| Compound | Symmetry | System | Theory | Result |
|---|---|---|---|---|
| P-doped (10^20.2 cm⁻³) ZnTe alloyed with 35% CdTe and grown at 1000 °C with an anion share of 0.25 | - | - | r²SCAN | log₁₀(p/cm⁻³) 20.20; base-10 logarithm of the compensating charge per cubic centimeter 17.02 |
| IrTe2 | P-1 | - | r2SCAN | formation energy from the elements -0.31 eV per atom |
| In2O3: In2O3 with 4 O added, in charge state −2, structure e9414b | - | - | PBEsol | total energy change from the initial state -0.16 eV |
| BeGa₂I₄ | #4 | - | HSE06 | computed band-gap energy 2.97 eV |
| TlCdCl₃ | #63 | Na_Cd center | r²SCAN+rVV10, against HSE06's band edges | donor ionization energy ΔE_D from the conduction band edge 4.45 eV; acceptor ionization energy of the dopant 0.79 eV; distance of the deepest charge transition level from the closer band edge 0.79 eV |
| LaOs₄B₄ | #86 | Hᵢ center | r2SCAN | binding energy of a single interstitial H atom -0.15 eV; volume change on inserting one H atom 2.1 Å^3; total magnetic moment of the cell with one extra H atom relative to the pristine cell 0.00 Bohr magnetons |
| KMo₂As₂ | #139 | (001) surface | r²SCAN+rVV10 | surface energy γ 0.48 J m⁻² |
| ZrCu5 | F-43m | (110) surface | r²SCAN+rVV10 | surface energy γ 2.18 J m⁻² |
| NdTa₃S₆ | #182 | - | r2SCAN | mean atomic volume 20.9 Å³ per atom |
| Nb3F7 | P-6 | - | r2SCAN | mean atomic volume 15.0 Å³ per atom |
| Cd₂I₃ | #164 | - | r²SCAN+rVV10 | density ρ 5.54 g/cm³; energy above the convex hull of competing phases 23 meV per atom; cohesive energy E_c 2.02 eV per atom |
| NbSe₂Br₂ | #2 | - | r²SCAN+rVV10 | formation energy from the elements -0.90 eV per atom |